First-principles data

## ZrSiO4 (space group I41/amd), Ca on Zr's site
HSE06 results
distance from the Ca atom to its nearest neighbour, O (charge 0): 2.17 Å
displacement of the Ca atom from the lattice site (charge 0): 0.21 Å
distance from the Ca atom to its nearest neighbour, O (charge -2): 2.25 Å
displacement of the Ca atom from the lattice site (charge -2): 0.00 Å

## α-Ga<sub>2</sub>O<sub>3</sub>, Ca at the Ga position (Ca<sub>Ga</sub>)
HSE06 results
distance from the Ca atom to its nearest neighbour, O (charge +2): 2.18 Å
displacement of the Ca atom from the lattice site (charge +2): 0.19 Å
distance from the Ca atom to its nearest neighbour, O (charge +1): 2.12 Å
displacement of the Ca atom from the lattice site (charge +1): 0.14 Å
distance from the Ca atom to its nearest neighbour, O (charge -1): 2.12 Å
displacement of the Ca atom from the lattice site (charge -1): 0.16 Å